Simulation summary

Compound, Space group, System, Functional, Remark, Result
MoPd3, I4/mmm, -, DFT-LDA, -, density of states within about 0.2 eV of the Fermi level 0.757 states/eV per atom; mean Fermi velocity 3.787 10⁵ m/s
orthorhombic NiAsS(010) surface, No. 29, 16.8 Å thick film, GGA-PBEsol, -, density of states within about 0.2 eV of the Fermi level 0.571 states/eV per atom
monoclinic ordered HfS0.5Te1.5, No. 12, "sheet, 1L", rVV10, -, density of states within about 0.2 eV of the Fermi level 0.208 states/eV per atom
tetragonal PbTe3(100) surface, No. 129, 8.9 Å thick film, HSE06 hybrid DFT, doubtful, density of states within about 0.2 eV of the Fermi level 0.305 states/eV per atom
hexagonal HfMn2(10-10) surface, No. 194, 12.6 Å thick film, GGA-PBEsol, -, density of states within about 0.2 eV of the Fermi level 1.281 states/eV per atom; spin polarisation near the Fermi level 17.67 %; largest spin moment on one atom 3.024 μB
orthorhombic Ni4Al(001) surface, No. 74, 11.9 Å thick film, GGA-PBEsol, -, density of states within about 0.2 eV of the Fermi level 1.171 states/eV per atom; spin polarisation near the Fermi level -34.01 %; largest spin moment on one atom 0.293 μB
Hf4MnFe3, P4/mmm, "(110) surface, 8.8 Å film", r2SCAN meta-GGA, -, density of states within about 0.2 eV of the Fermi level 0.688 states/eV per atom; spin polarisation near the Fermi level -30.44 %; largest spin moment on one atom 3.477 μB
monoclinic MoVS3Se, No. 6, "sheet, 1L", r²SCAN+D3(BJ), -, density of states within about 0.2 eV of the Fermi level 0.556 states/eV per atom
monoclinic Pt7Ag5(001) surface, No. 12, 6.9 Å thick film, HSE06 hybrid DFT, -, density of states within about 0.2 eV of the Fermi level 0.564 states/eV per atom
cubic MgScCuZn(110) surface, No. 216, 9.0 Å thick film, DFT-LDA, doubtful, density of states within about 0.2 eV of the Fermi level 0.567 states/eV per atom
MgIr2Sn2, -, "(10-10) film, about 12 Å thick (on the ordered crystal's own axes)", HSE06 hybrid DFT, -, density of states within about 0.2 eV of the Fermi level 0.363 states/eV per atom
rhombohedral Ru3PtAl4(11-20) surface, No. 166, 4.2 Å thick film, GGA-PBEsol, -, density of states within about 0.2 eV of the Fermi level 1.439 states/eV per atom
trigonal Ti3VC2Sb2, No. 156, -, DFT-LDA, -, density of states within about 0.2 eV of the Fermi level 0.523 states/eV per atom
tetragonal Ti2TaRh3(110) surface, No. 123, 8.2 Å thick film, BEEF-vdW, -, density of states within about 0.2 eV of the Fermi level 1.037 states/eV per atom
orthorhombic Ni2Si(010) surface, No. 59, 5.6 Å thick film, rev-vdW-DF2, -, density of states within about 0.2 eV of the Fermi level 0.681 states/eV per atom
In3Ga2Te3Se2, I4/mmm, "(100) surface, 8.3 Å film", GGA-PBEsol, -, density of states within about 0.2 eV of the Fermi level 0.145 states/eV per atom